Computed values

According to SCAN+rVV10, ordered In0.2Ga0.8P0.8As0.2 (Cm, no. 8) has an electron effective mass of 0.09 mₑ. At the HSE06+D3(BJ) level, Ga6Se5S (Cm) (remark: doubtful) shows an electron effective mass of 0.17 mₑ. At the GGA-PBEsol level, ordered Li0.5Na0.5PbBr3 (R3, no. 146) shows an electron effective mass of 0.97 mₑ. At the r²SCAN level, ordered Mg0.2Cd0.8S (I-4m2, no. 119) shows an electron effective mass of 0.19 mₑ. According to r²SCAN, the gallium selenide Ga2Se5 (I4/m, no. 87) has an electron effective mass of 0.25 mₑ. At the r²SCAN+rVV10 level, a two-dimensional crystal of thallium hafnium selenide Tl2HfSe3 (P21/m, no. 11) (1 layer) shows an electron effective mass of 0.54 mₑ. At the N12 level, the francium silver antimonide Fr3Ag3Sb2 (R-3m, no. 166) shows an electron effective mass of 0.19 mₑ. At the r²SCAN level, ordered CdSe0.5Te0.5 (I-42d, no. 122) shows an electron effective mass of 0.09 mₑ. According to r²SCAN, the beryllium silver tin sulfide BeAg2SnS4 (I-4, no. 82) has an electron effective mass of 0.21 mₑ. At the GGA-PBEsol level, SnPbSTe (P21/m, no. 11) (remark: doubtful) shows an electron effective mass of 0.16 mₑ. At the GGA-PBEsol level, ordered Sn0.2Ge0.8Se0.8Te0.2 (R3m, no. 160) (remark: doubtful: the gap is so narrow that the bands may be inverted) shows an electron effective mass of 0.12 mₑ. At the LAK level, a two-dimensional crystal of CdAt2 (R-3m, no. 166) (3 layers) shows an electron effective mass of 0.15 mₑ.